Formula & Space group & Case & Functional & Remark & γ$_{surf}$ [J/m^2] \\
\hline
RuAs$_4$(010) surface & #14 & slab thickness = 5.1 Å & PET-OMAD-S (machine-learned potential) & - & 0.9 \\
wurtzite InSb(11-20) surface & - & slab thickness = 4.7 Å & r²SCAN & - & 0.4 \\
SiWO$_4$(100) surface & #65 & slab thickness = 9.5 Å & r²SCAN & - & 1.8 \\
InGaTe5 & I-4 & (100) surface, 11.9 Å film & LDA & doubtful: it includes the strain energy of another functional's geometry & 0.3 \\
Sr$_2$TiSnO$_6$(100) surface & #87 & slab thickness = 11.3 Å & CHGNet 0.3.0 (machine-learned potential) & - & 0.9 \\
rock-salt HfN(001) surface & #225 & slab thickness = 6.8 Å & GGA-PBEsol & doubtful: it includes the strain energy of another functional's geometry & 1.8 \\
ZrSiTe(100) surface & #129 & slab thickness = 5.5 Å & rSCAN & doubtful: it includes the strain energy of another functional's geometry & 1.5 \\
MgZnO$_2$(11-20) surface & #156 & slab thickness = 9.8 Å & r²SCAN & - & 1.3 \\
β-NiH(001) surface & - & slab thickness = 9.3 Å & GGA-PBEsol & doubtful: it includes the strain energy of another functional's geometry & 1.6 \\
Nb$_2$W$_3$Mo$_2$(001) surface & #12 & slab thickness = 14.0 Å & LDA & - & 4.0 \\
TiNbSi2 & Immm & (010) surface, 9.1 Å film & LDA (VWN) & doubtful: it includes the strain energy of another functional's geometry & 1.6 \\
Pt$_2$AgCu$_3$(010) surface & #38 & slab thickness = 5.5 Å & PET-OMAD-S (machine-learned potential) & - & 1.8 \\